reaction Ru(dmpd)2* + O* → Ru(dmpd)* + CH3C(CH2)CHC(CH3)CH2O* on Ru(0001), dmpd: 2,4-dimethylpentadienyl by RPBE//rev-vdW-DF2 (remark: this method puts whole depositions too far uphill) => reaction energy (each species adsorbed separately) -0.94 eV
amorphous Si₃N₄ with surface densities of 4.3 NH₂ and 4.3 NH per nm², reaction N-H* + MoCl5 → N-MoCl4* + HCl at a full inhibitor layer of butylamine (bound by BuNH2 → C4H11N*; 1.7 per nm²), in-plane cell area 1.16 nm² by r2SCAN+rVV10 (remark: not checked against measurements; its edge-sharing tetrahedra may be unusually reactive; one patch of a glass that a learned potential made; the separated products may be too high; the slab has a lower form) => reaction energy (from the separated reactants to the separated products) -1.41 eV
Mo(110) with 0.9 F per nm² on its terrace, etch step *MoOF + *F → MoOF2(g) (the Mo is an adatom, and takes F from the terrace), 1.12 nm² cell by rev-vdW-DF2//r2SCAN+rVV10 (remark: not checked against measurements) => reaction energy (to the adsorbed products, before desorption) 0.46 eV
hydroxylated monoclinic ZrO2(-111), with 4.5 bridging OH per nm², etch step HCl(g) → Cl (on 1 Zr) + H (on 1 O) (HCl splitting its H-Cl bond, starting over Zr and O), A_cell = 1.33 nm² by HSE06-D3(BJ)//r2SCAN+rVV10 (remark: not checked against measurements) => reaction energy (from the separated reactants to the product) -1.68 eV